DFT results

DFT (PBEsol) predicts that a P<sub>O</sub> center in alpha-aluminum(III) oxide (charge state -1) has an on-site force constant of P along the softest direction of 12.2 eV/Å², an on-site IFC of P (intermediate axis) of 31.7 eV/Å² and an on-site IFC of P (stiffest axis) of 44.0 eV/Å².

HSE06 hybrid DFT predicts that a P<sub>O</sub> center in IGZO (space group R3m) (ordered model, O site coordinated by 3 Ga and 1 Zn, charge state +1, P relaxed off-center) (remark: its small supercell probably lowers the symmetry) has an on-site force constant of P along the softest direction of 16.0 eV/Å², an on-site IFC of P (intermediate axis) of 28.6 eV/Å² and an on-site IFC of P (stiffest axis) of 30.8 eV/Å².

HSE06 hybrid DFT gives P on O's site in MgO (space group Fm-3m) (charge -1) an on-site IFC of P (isotropic) of 24.4 eV/Å².